crystal; symmetry; system; theory; remark; result
Sr₃GaN₃; P6₃/m; strontium vacancy defect (VSr), in the growth that favours it most; r2SCAN with HSE06 band edges; further charges may be stable; "formation energy at the VBM for charge state +3 2.55 eV; formation energy at the VBM for charge state +2 2.70 eV; formation energy at the VBM for charge state 0 4.74 eV; formation energy at the VBM for charge state -1 5.61 eV; formation energy at the VBM for charge state -2 6.64 eV"
Ba2Zr7O16; R-3; interstitial H, in the growth that favours it most; r2SCAN with HSE06 band edges; -; "formation energy at the VBM for charge state +1 -2.07 eV; formation energy at the VBM for charge state -1 5.72 eV"
cubic BaF₂; Fm3̄m; fluorine self-interstitial (Fᵢ), in the growth that favours it most; r2SCAN with HSE06 band edges; further charges may be stable; "formation energy at the VBM for charge state 0 1.34 eV; formation energy at the VBM for charge state -1 3.25 eV"
CaCuAs; P63/mmc; Cu on Ca's site, in the growth that favours it most; r2SCAN with HSE06 band edges; -; "formation energy at the VBM for charge state 0 0.67 eV; formation energy at the VBM for charge state -1 0.68 eV"